DFT results

a tetragonal HfTaC2(001) slab in #129 (9.0 Å thin film) was studied in HSE06, where its density of states within about 0.2 eV of the Fermi level equals 0.219 states/eV per atom. Within HSE03, a hexagonal Y2Ni2Te(11-20) slab in #187 (4.0 Å thin film) is found to have a density of states within about 0.2 eV of the Fermi level of 0.555 states/eV per atom. a hexagonal Co3Ni2Ag(11-20) slab in #187 (5.1 Å thin film) was studied in r2SCAN, where its density of states within about 0.2 eV of the Fermi level equals 0.764 states/eV per atom, its spin polarisation near the Fermi level equals -56.91 % and its largest spin moment on one atom equals 2.123 μB. Within r2SCAN, a monoclinic Cu7Al3(110) slab in #12 (7.1 Å thin film) is found to have a density of states within about 0.2 eV of the Fermi level of 0.266 states/eV per atom.